First-principles data

Within DFT-PBEsol, Ge₂Sn (Imm2, no. 44) is found to have a V/N of 26.6 Å^3/atom.
Sr₂SeI₂ (P-3m1, no. 164) was studied in vdW-DF2, where its formation enthalpy equals -2.12 eV per atom.
Within N12, CoAlLi₂O₄ (P2/m, no. 10) (remark: doubtful) is found to have an average high-frequency dielectric constant of 4.819 and a static refractive index n(0) averaged over directions of 2.195.
Within mTASK, BeS (P4₂/mnm, no. 136) is found to have a calculated minimum direct band gap of 5.676 eV.
Within SevenNet-0 (machine-learned potential), AuIrBa₂N (P4/mmm, no. 123) is found to have a formation enthalpy of -0.63 eV per atom.
Within PBEsol+DMFT, TiFe2Ga (Fm-3m) is found to have a highest long-lived on-site d-electron moment in the paramagnetic (PM) phase of 0.441 μ_B, a max. d-shell μ_inst of 1.752 μ_B and a quasiparticle mass enhancement factor m*/mb of 1.560.
Within DFT-r2SCAN, Ba6ZrSe8 (Fm-3m) (remark: without LO-TO splitting) is found to have a top zone-centre optical mode of 168 1/cm.
Within PET-OMat-S+D3(BJ) (machine-learned potential), TiSe₂I₂ (C2/m, no. 12) (same cell size and shape as ZrSe₂I₂) is found to have a softest optical mode frequency at q = 0 (negative if unstable) of 45.67 1/cm.
Within PBEsol+DMFT, AgNiTe (F-43m, no. 216) (same cell size and shape as NiCuTe) is found to have a highest long-lived on-site d-electron moment in the paramagnetic (PM) phase of 0.073 μ_B, a max. d-shell μ_inst of 0.911 μ_B and a quasiparticle mass enhancement factor m*/mb of 1.234.
Within DFT-HSE06, BaIr2Cu (R3m) (remark: without LO-TO splitting) is found to have a top zone-centre optical mode of 225 1/cm.
SnPb (R-3m, no. 166) ([1-100] axis strained uniaxially by -1%) was studied in r2SCAN+SOC, where its average DOS within approximately ±0.2 eV of the Fermi level equals 0.136 states/eV per atom.
CdLi₂SiSe₄ (I-4, no. 82) was studied in r2SCAN+D3(BJ), where its softest optical mode frequency at q = 0 (negative if unstable) equals 57.73 1/cm, its average high-frequency dielectric constant equals 5.016, its static refractive index n(0) averaged over directions equals 2.240 and its birefringence (ne − no) equals 0.068.
Al₂Ti₆As (P-62m, no. 189) was studied in DFT-PBEsol, where its elastic stiffness c33 equals 153.6 GPa, its elastic stiffness c44 equals 86.52 GPa, its Poisson's ratio νH in the Hill approximation equals 0.289, its longitudinal acoustic velocity (polycrystalline average) equals 6.728 km s⁻¹, its isotropic aggregate VS equals 3.667 km s⁻¹ and its Debye temperature from elastic constants equals 480.6 K.
Within DFT-r2SCAN, V₂GaCrO₈ (C2/m, no. 12) is found to have a calculated band gap of 2.08 eV.
Mo₄W₃Nb₂ (P-3m1, no. 164) (-0.5% isotropic strain within the (0001) plane) was studied in PET-MAD-S 1.6 (machine-learned potential), where its strain-induced change in total energy equals 0.827 meV atom⁻¹ and its mean in-plane stress σ∥ (positive = tensile) equals -1.630 GPa.
Hg₂ZnRb₃Cs₃Te₃ (Imm2, no. 44) was studied in PET-OMat-S (machine-learned potential), where its formation enthalpy equals -0.70 eV per atom.